Computed values

With AMSET without the carriers' screening of phonons (r²SCAN's bands fitted to HSE06's, with spin-orbit coupling), we obtain for Cu2MgSnS4 (P-42m) an electron mobility at 600 K (AMSET) of 117 cm2/V·s, an AMSET-calculated power factor (PF) at 600 K, maximised over electron concentration of 13.9 μW/(cm K²), a Seebeck coefficient calculated with AMSET at 600 K and an electron concentration of 10¹⁹ cm⁻³ of -271 μV K⁻¹, a ZT at optimal n-type doping (T = 600 K, assumed κ_L) of 0.56, a second-best-axis μ_n at 600 K computed with AMSET of 117 cm2/V·s and a polar optical phonon scattering rate of electrons in the pure crystal at 600 K of 46.0 per ps.
Calculations on Ag2ZnSiS4 (Pc) with r²SCAN+rVV10 yield a modulus of rigidity (G) of 19 GPa and a Young modulus of 53 GPa.
With r²SCAN with independent particles and HSE06's gap, at 589 nm, we obtain for BaGa2Sb2O7 (R32) (gap: HSE06, wavelength: 589, thickness: 500) a sub-direct-gap refractive index n(589 nm) of 1.87 and an optical birefringence at λ = 589 nm (provided ħω is below the direct bandgap) of 0.094.
With DFT-r2SCAN, we obtain for Pt3Cd2 (R32) a cell volume per atom of 19.9 Å3/atom.
With r²SCAN, for the best-conducting or the mean polarisation, we obtain for ZrTa2C (Cmmm) (remark: above a zero of ε1 at 1.60 eV that is too damped to count) an energy of the first plasmon for the polarisation of highest conductivity or averaged over polarisations of 19.23 eV.
With DFT-r2SCAN, we obtain for Cu3AlSe4 (I-42m) a cutoff MFP giving half of the total lattice thermal conductivity at room temperature by the BTE with the r2SCAN meta-GGA of 138.3 nm and a Γ_4ph/Γ_total of heat-carrying phonons at room temperature (r2SCAN, BTE) of 18.4 %.
Calculations on Ca9Mg4Ni (P6_3/mmc) with r²SCAN, from the optical spectrum yield a Drude plasma frequency of 2.59 eV.
With r²SCAN with the coupling to phonons, we obtain for ScAg5 (P-62m) a linear specific heat coefficient γ_el (r2SCAN, incl. any SOC correction) of 13.64 mJ/(mol K²).
With DFT-r2SCAN, we obtain for BaAuZn (P6_3/mmc) a current spin polarisation (positive for majority spin) of 0.00 %, a smallest principal plasma frequency of 4.14 eV, an ω_p (maximum over directions) of 5.14 eV, a resistivity × mean free path (ρλ) of 14.5 10⁻¹⁶ Ω m², a ρλ along the best axis of 14.1 10⁻¹⁶ Ω m² and a resistivity scaling figure of merit ρ_0 × λ (worst axis) of 15.6 10⁻¹⁶ Ω m².
Calculations on Pr2Cu5Al5 (Pmmm) with DFT-r2SCAN yield a bulk modulus B of 100 GPa.
With DFT-r2SCAN, we obtain for ScTi4N6 (C2/m) a net magnetization of 0.00 μB/atom.
Calculations on Zr6MnTe2 (P-62m) (wavelength: 633, thickness: 10) with r²SCAN, from the optical spectrum yield a Drude plasma frequency of 2.49 eV.
With r²SCANh, we obtain for Ga2Al4O9 (P-3c1) a cell volume per atom of 8.8 Å3/atom.
Calculations on GaAlTe3 (Cc) with DFT-HSE06 yield a calculated E_g^dir of 1.83 eV.
With DFT-r2SCAN, we obtain for ScNiCu2 (I4/mmm) an E_form of -0.25 eV atom⁻¹.
Calculations on Gd2ReO5 (P4/n) with DFT-HSE06 yield a calculated E_g^dir of 2.05 eV.
Calculations on CuIn2AsS2 (I-4m2) with Boltzmann equation in the hybrid HSE06 yield a coherence (tunnelling) conductivity normalised to total κ_L at room temperature (HSE06 + BTE) of 1.64 %, a ratio of κ_L along the most conductive direction to that along the least conductive at room temperature (Boltzmann transport, HSE06) of 1.21, a lattice thermal conductivity along the least conductive direction at room temperature (BTE, HSE06) of 5.74 W m⁻¹ K⁻¹, a mode-averaged phonon linewidth normalized by frequency at room temperature with the HSE06 hybrid functional of 2.9 % and an average κ_L at room temperature (HSE06, BTE) of 6.55 W m⁻¹ K⁻¹.
With DFT-r2SCAN, we obtain for BaAuSi (P-6m2) an E_form of -0.66 eV atom⁻¹.
Calculations on YHS (P-6m2) (temperature: 300, mass of: S, mass: 88.9) with Boltzmann equation in r²SCAN, with S's mass set to 88.9 yield an off-diagonal share of the phonon thermal conductivity at room temperature from r2SCAN Boltzmann transport with one atomic species assigned a different mass of 0.00 %, a r2SCAN BTE 4ph share of heat-carrying phonon scattering at room temperature with mass substitution on one element of 15.0 %, a Λ_50 at room temperature (phonon BTE, r2SCAN, mass of one element changed) of 56.2 nm, a κ_L along a at room temperature (BTE, r2SCAN, one element's mass modified) of 27.96 W m⁻¹ K⁻¹, a r2SCAN lattice thermal conductivity κ_lat in the b direction at room temperature from the Boltzmann transport equation with one element's mass altered of 27.96 W m⁻¹ K⁻¹ and a lattice thermal conductivity along the c axis at room temperature (BTE, r2SCAN, one element's mass modified) of 28.81 W m⁻¹ K⁻¹.
Calculations on ordered Mg0.75Cd0.25O (Pmn2_1) with Boltzmann equation in r²SCAN+rVV10 yield a fractional contribution of intermode tunnelling to κ_ph at room temperature from the phonon Boltzmann equation in r2SCAN of 1.37 %, a max/min LTC anisotropy at room temperature (DFT-r2SCAN + BTE) of 1.35, a lattice thermal conductivity along the least conductive direction at room temperature (BTE, r2SCAN) of 18.21 W m⁻¹ K⁻¹, a r2SCAN BTE mode-averaged phonon linewidth normalized by frequency at room temperature of 0.74 % and a mean κ_lat at room temperature obtained by solving the phonon Boltzmann equation with r2SCAN force constants of 20.87 W m⁻¹ K⁻¹.
Calculations on Pr2Co15Al2 (R-3m) with DFT-r2SCAN (remark: 4f moments left out) yield a net magnetization of 1.24 μB/atom.
With DFT-r2SCAN, we obtain for the (101) surface plane of LaCu2Ga5 (Immm) a specific surface energy of 0.92 J m⁻².
With DFT-r2SCAN, we obtain for Nb4V2Si5 (Ibam) a ρ_ph(300 K) along the most conductive axis of 58.39 μΩ-cm.
Calculations on AlNb3N4 (Pm-3m) with DFT-PBEsol yield an E_form of -1.00 eV atom⁻¹.